PBEsol0 run on Rb2PdH6 (Fm-3m), -1% biaxial strain in the (001) plane finished: theoretical energy band gap = 5.13 eV
HSE06+D3(BJ) run on HfPtTe4 (P2/m) finished: theoretical energy band gap = 0.00 eV
QSGW run on InBN2 (P3m1), on the lattice of GaBN2 finished: theoretical energy band gap = 3.28 eV
DFT-LDA run on Zr4RuAlC2 (P-6m2), at 8 GPa finished: theoretical energy band gap = 0.00 eV
hybrid DFT (HSE06) run on AlTaO4 (Cmcm) finished: theoretical energy band gap = 5.42 eV
DFT (r2SCAN) run on Pt2CoRu5Al8 (I4/mmm), -2% biaxial strain in the (100) plane finished: theoretical energy band gap = 0.00 eV
DFT-LDA run on AuCl3 (P21/c), at 8 GPa finished: theoretical energy band gap = 0.89 eV
SCAN run on Ag2TeCl6 (R-3), R-3 order with 67% unlike pairs finished: theoretical energy band gap = 2.64 eV
HISS run on CaCu2O3 (Cmmm) finished: theoretical energy band gap = 0.00 eV
AM05 run on CaZrN2 (R-3m) finished: theoretical energy band gap = 0.37 eV
hybrid DFT (HSE06) run on PdAuIn (I4mm), -2.25% uniaxial strain along [001] finished: theoretical energy band gap = 0.00 eV
DFT (PBEsol) run on Y6NiGe2 (P-62m), -1% biaxial strain in the (10-10) plane finished: theoretical energy band gap = 0.00 eV